{"compound": "Ba₃In₂O₃Te₃", "space_group": "Imm2", "method": "PBEsol0", "calculated energy band gap [eV]": 0.79}